La2Pd4AgAs3 in P-4m2 by r2SCAN -> main component Vzz of the EFG tensor at La 1.56 ×10²¹ V/m², (Vxx − Vyy)/Vzz at the La site 0.28, abs(CQ) for La 7.77 MHz, highest ν_NQR(La) 1.65 MHz, main component Vzz of the EFG tensor at Ag 6.43 ×10²¹ V/m², (Vxx − Vyy)/Vzz at the Ag site 0.00
CuCrZrS4 in Imma by r2SCAN -> main component Vzz of the EFG tensor at Cu -2.20 ×10²¹ V/m², (Vxx − Vyy)/Vzz at the Cu site 0.73, abs(CQ) for Cu 11.7 MHz, highest ν_NQR(Cu) 6.36 MHz, main component Vzz of the EFG tensor at Cr -1.24 ×10²¹ V/m², (Vxx − Vyy)/Vzz at the Cr site 0.65
Tl2PO3 in Pbca by r2SCAN -> main component Vzz of the EFG tensor at P 1.11 ×10²¹ V/m², (Vxx − Vyy)/Vzz at the P site 0.64
Cu5Zn2 in C2/c by r2SCAN -> main component Vzz of the EFG tensor at Zn -0.84 ×10²¹ V/m², (Vxx − Vyy)/Vzz at the Zn site 0.40, abs(CQ) for Zn 2.47 MHz, highest ν_NQR(Zn) 0.718 MHz